Simulation summary

1. ScNbF₇ [I4/mmm, #139]: HSE06+D3 calculated smallest direct gap 4.11 eV, density ρ 3.88 g/cm3
2. Mn₂ZrO₆ [P4₂/mnm, #136]: HSE calculated smallest direct gap 2.02 eV